DFT results

Ba(OH)Cl (Pnma) by r2SCAN → maximum phonon frequency 3708 cm^-1, maximum ω_LO(Γ) 3708 cm^-1, phonon band centre 539 cm^-1, θ_D (from mean phonon frequency) 1034 K, largest gap in the phonon spectrum 2971 cm^-1, vibrational zero-point energy 100.2 meV/atom
Cu3O6W (Pa-3, No. 205) by r2SCAN → maximum phonon frequency 867 cm^-1, maximum ω_LO(Γ) 866 cm^-1, phonon band centre 348 cm^-1, θ_D (from mean phonon frequency) 668 K, largest gap in the phonon spectrum 108 cm^-1, vibrational zero-point energy 64.7 meV/atom
Ta6S (P-1) by r2SCAN → maximum phonon frequency 396 cm^-1, phonon band centre 161 cm^-1, θ_D (from mean phonon frequency) 308 K, largest gap in the phonon spectrum 77 cm^-1, vibrational zero-point energy 29.9 meV/atom, mass-specific isochoric heat capacity at 298 K 0.147 kJ/(kg K)
CFO3RbSr (P-6m2, No. 187) by r2SCAN → maximum phonon frequency 1522 cm^-1, maximum ω_LO(Γ) 1522 cm^-1, phonon band centre 406 cm^-1, θ_D (from mean phonon frequency) 778 K, largest gap in the phonon spectrum 363 cm^-1, vibrational zero-point energy 75.5 meV/atom
Ga2O5Ti (C2/c, No. 15) by r2SCAN → maximum phonon frequency 821 cm^-1, maximum ω_LO(Γ) 821 cm^-1, phonon band centre 379 cm^-1, θ_D (from mean phonon frequency) 728 K, largest gap in the phonon spectrum 6 cm^-1, vibrational zero-point energy 70.6 meV/atom
B6HoO18ScSr6 (R-3, No. 148) by r2SCAN → maximum phonon frequency 1361 cm^-1, maximum ω_LO(Γ) 1355 cm^-1, phonon band centre 469 cm^-1, θ_D (from mean phonon frequency) 900 K, largest gap in the phonon spectrum 248 cm^-1, vibrational zero-point energy 87.2 meV/atom
AlB2FeO6 (R-3, No. 148) by r2SCAN+U → maximum phonon frequency 1394 cm^-1, maximum ω_LO(Γ) 1394 cm^-1, phonon band centre 578 cm^-1, θ_D (from mean phonon frequency) 1109 K, largest gap in the phonon spectrum 282 cm^-1, vibrational zero-point energy 107.5 meV/atom
CoRhTiSe4 (Cm) by r2SCAN (remark: may be too low, without LO-TO splitting) → maximum phonon frequency 326 cm^-1
Ag3NaS2 (Fd-3m, No. 227) by r2SCAN → maximum phonon frequency 308 cm^-1, maximum ω_LO(Γ) 304 cm^-1, phonon band centre 130 cm^-1, θ_D (from mean phonon frequency) 250 K, largest gap in the phonon spectrum 30 cm^-1, vibrational zero-point energy 24.2 meV/atom
B19 IrW by r2SCAN → maximum phonon frequency 212 cm^-1, phonon band centre 149 cm^-1, θ_D (from mean phonon frequency) 285 K, largest gap in the phonon spectrum 0 cm^-1, vibrational zero-point energy 27.6 meV/atom, mass-specific isochoric heat capacity at 298 K 0.127 kJ/(kg K)
double perovskite La2NiO6Ru by r2SCAN+U (remark: may be too low, without LO-TO splitting) → maximum phonon frequency 668 cm^-1
PrLuO3 (Pnma) by r2SCAN → maximum phonon frequency 639 cm^-1, phonon band centre 285 cm^-1, θ_D (from mean phonon frequency) 546 K, largest gap in the phonon spectrum 40 cm^-1, vibrational zero-point energy 52.9 meV/atom, mass-specific isochoric heat capacity at 298 K 0.285 kJ/(kg K)
F7Sc2Tl (Cmmm, No. 65) by r2SCAN → maximum phonon frequency 607 cm^-1, maximum ω_LO(Γ) 605 cm^-1, phonon band centre 258 cm^-1, θ_D (from mean phonon frequency) 494 K, largest gap in the phonon spectrum 0 cm^-1, vibrational zero-point energy 47.9 meV/atom
CuGd2RbS4 (Cmcm, No. 63) by r2SCAN → maximum phonon frequency 327 cm^-1, maximum ω_LO(Γ) 324 cm^-1, phonon band centre 167 cm^-1, θ_D (from mean phonon frequency) 320 K, largest gap in the phonon spectrum 33 cm^-1, vibrational zero-point energy 31.0 meV/atom
Br6Rb2W (C2/m, No. 12) by r2SCAN+U+rVV10 → maximum phonon frequency 235 cm^-1, maximum ω_LO(Γ) 232 cm^-1, phonon band centre 96 cm^-1, θ_D (from mean phonon frequency) 185 K, largest gap in the phonon spectrum 19 cm^-1, vibrational zero-point energy 17.9 meV/atom
Cl6MnRb2 (Fm-3m, No. 225) by r2SCAN+U+rVV10 → maximum phonon frequency 369 cm^-1, maximum ω_LO(Γ) 363 cm^-1, phonon band centre 157 cm^-1, θ_D (from mean phonon frequency) 302 K, largest gap in the phonon spectrum 43 cm^-1, vibrational zero-point energy 29.3 meV/atom